According to GGA-PBEsol, ZrTiS4 (space group Cmmm) has a formation energy of -1.33 eV per atom.
According to GGA-PBE, MgCd2Zn3O6 (space group Pm) (remark: doubtful: the gap is so narrow that the bands may be inverted) has an electron effective mass of 0.15 electron masses.
At the GGA-PBE level, Ge substituting for Ga (site 1 of 4) in a sheet of In2Ga4SeS5 (1 in 12) shows a theoretical widest gap near the Fermi level of 0.941 eV and a theoretical gap between filled and empty levels of 0.000 eV.
At the PET-OMat-S+D3(BJ) (machine-learned potential) level, CdZnW2O8 (space group P2) shows a bulk modulus of 134 GPa.
At the r²SCAN+rVV10 level, a sheet of BN (space group P-6m2) (2 layers) shows an electron effective mass of 0.48 electron masses.
At the DFT-LDA level, Sn_In in ZnCdIn4S8 (space group I-4m2, No. 119) (on 1 of 8 sublattice sites) shows a theoretical widest gap near the Fermi level of 0.653 eV and a theoretical gap between filled and empty levels of 0.000 eV.
At the GGA-PBE level, HFeSe2(1 0 0) (space group Pnma, No. 62) (6.0 Å thick layer) (remark: doubtful) shows a work function of 4.75 eV.
According to GGA-PBEsol, V_Hf^0 (site 2 of 2) in Ni3Ti-type HfPd3 (32-atom host supercell, Hf-rich regime) has a formation energy of 5.54 eV.
According to r²SCAN+rVV10, a 2D form of MoSeTe (space group Cm, No. 8) (2L) has a cleavage energy of 0.37 J/m².
At the GGA-PBE level, Se_Sb (next to 1 Cd and 3 Sn) in CdSnSb2 (space group R3m, No. 160) (on 1 of 14 sublattice sites) shows a substitution energy of -0.17 eV.
According to r²SCAN+D3(BJ), Sb2Se2Te (space group R-3m, No. 166) has a theoretical smallest direct gap of 0.315 eV.
According to r²SCAN+D3(BJ), Cl_S (site 3 of 4) in TaMo3S8 (space group P-6m2, No. 187) (on 1 of 24 sublattice sites) has a density of states within about 0.4 eV of the Fermi level of 0.308 states/eV per atom.